DFT results

[r²SCAN] NaAgSe [Cmme] (remark: doubtful: it relaxed to a cell whose proportions differ from the given one's by over 8%): bulk modulus B0 = 26 GPa
[GGA-PBEsol] GdScCu4 [Pmma]: electronic DOS in a window of about ±0.4 eV centered on the Fermi energy = 0.724 states/eV per atom, spin polarization near the Fermi level = -6.49 %, largest on-site spin moment = 7.009 μ_B, relative energy vs. Pmna ordering = -6.791 meV per atom
[HSE] Ba4BiO6 [R-3c]: calculated VBM–CBM gap = 0.00 eV
[PBEsol+SOC] KIrF6 [R-3m]: total magnetic moment per atom = 0.12 μB per atom
[GGA-PBEsol] YFeC2 [Amm2]: bulk modulus B0 = 177 GPa
[PBEsol+DMFT] SrFeN2 [Cmce], (100)-plane biaxial strain: +1.5%: largest local d moment surviving at long times in the paramagnet = 0.632 μ_B, maximum instantaneous local moment of a d shell = 1.970 μ_B, quasiparticle mass renormalization = 1.625
[TASK] C10H4Br2N4S4 [P2_1/c], under an applied pressure of 1 GPa (remark: doubtful): direction-averaged hole mass mh (harmonic mean) = 1.214 m_0
[HSE] PbNiC2O6 [R-3m], under an applied pressure of 7.5 GPa: cell volume per atom = 10.8 Å³ per atom
[r²SCAN] BaVSbO6 [P312]: energy at which optical absorption first reaches 10 per micrometre = 2.777 eV, R(589 nm) = 17.80 %, refractive index at 589 nm = 2.460, k (589 nm) = 0.007, refractive index at 193 nm = 1.722, k (193 nm) = 1.073
[HSE] LiSc2BiO6 [R3], -2.25% biaxial strain in the (0001) plane: calculated VBM–CBM gap = 4.08 eV
[GGA-PBEsol] IrAl8 [I4/mmm], at 20 GPa: electronic DOS in a window of about ±0.2 eV centered on the Fermi energy = 0.392 states/eV per atom
[HSE] La3Au2 [P4/mbm]: formation energy per atom = -0.65 eV atom⁻¹
[WC] Si2CN4 [Aea2], ε = +1% along [010], all other strain components zero: electron band mass = 0.93 m_0
[LDA] Mn3Si [Fm-3m] (remark: doubtful: the cell isn't fully relaxed): electronic DOS in a window of about ±0.2 eV centered on the Fermi energy = 1.211 states/eV per atom, average band velocity magnitude at EF = 1.748 10⁵ m/s, spin polarization near the Fermi level = 44.71 %, largest on-site spin moment = 1.537 μ_B; vs measured: ordered moment = 0.2 μB (Heusler type, for Mn, Mn II site, approximate)
[PET-MAD-S 1.6 (machine-learned potential)] CuPo [F-43m] (remark: without LO-TO splitting): maximum zone-center phonon frequency (no LO-TO splitting) = 181 cm⁻¹
[HSE] MgCl2, two-dimensional crystal, +0.5% in-plane biaxial strain: lowest q = 0 optical phonon frequency ν_opt (minus sign if imaginary) = 154.4 cm⁻¹